DFT results

formula; symmetry; system; functional; dimensionless figure of merit at 900 K, optimized over hole concentration, with the phonon thermal conductivity scaled from 300 K
Mg3WN4; Pmn21; -; derived from AMSET without the carriers' screening of phonons (r²SCAN's bands fitted to HSE06's, with spin-orbit coupling), and from the phonons' Boltzmann equation (r²SCAN); 0.032
MgAl2SiN4; Pmn21, orthorhombic; temperature: 900, bands: hse06, carriers: holes, doping: 19; derived from AMSET without the carriers' screening of phonons (r²SCAN's bands fitted to HSE06's, with spin-orbit coupling), and from the phonons' Boltzmann equation (r²SCAN+rVV10); 0.015
Mg7SiN6; Ibam, orthorhombic; -; derived from AMSET without the carriers' screening of phonons (r²SCAN's bands fitted to HSE06's, with spin-orbit coupling), and from the phonons' Boltzmann equation (r²SCAN); 0.062
chalcopyrite ZnSiP2; -; -; derived from AMSET without the carriers' screening of phonons (r²SCAN's bands fitted to HSE06's, with spin-orbit coupling), and from the phonons' Boltzmann equation (r²SCAN); 0.456
wurtzite MgTe; P63mc, hexagonal; -; derived from AMSET without the carriers' screening of phonons (r²SCAN's bands fitted to HSE06's, with spin-orbit coupling), and from the phonons' Boltzmann equation (r²SCAN+rVV10); 0.225
K2GeP2; Ibam, orthorhombic; -; derived from AMSET without the carriers' screening of phonons (r²SCAN's bands fitted to HSE06's, with spin-orbit coupling), and from the phonons' Boltzmann equation (r²SCAN+rVV10); 0.385
ZnAlAsSe; Pmn21, orthorhombic; temperature: 300; derived from AMSET without the carriers' screening of phonons (r²SCAN's bands fitted to HSE06's, with spin-orbit coupling), and from the phonons' Boltzmann equation (r²SCAN); 0.237
MgBe2Te3; Cc; -; derived from AMSET without the carriers' screening of phonons (r²SCAN's bands fitted to HSE06's, with spin-orbit coupling), and from the phonons' Boltzmann equation (r²SCAN+rVV10); 0.273
MgCN2; R-3m; temperature: 300; derived from AMSET without the carriers' screening of phonons (r²SCAN's bands fitted to HSE06's, with spin-orbit coupling), and from the phonons' Boltzmann equation (r²SCAN); 0.082
Na2MgSiO4; Pc; -; derived from AMSET without the carriers' screening of phonons (r²SCAN's bands fitted to HSE06's, with spin-orbit coupling), and from the phonons' Boltzmann equation (r²SCAN); 0.0187
NaSrAs; P-62m, hexagonal; -; derived from AMSET without the carriers' screening of phonons (r²SCAN's bands fitted to HSE06's, with spin-orbit coupling), and from the phonons' Boltzmann equation (r²SCAN+rVV10); 0.318
ZnAlPSe; Pca21, orthorhombic; temperature: 300; derived from AMSET without the carriers' screening of phonons (r²SCAN's bands fitted to HSE06's, with spin-orbit coupling), and from the phonons' Boltzmann equation (r²SCAN+rVV10); 0.253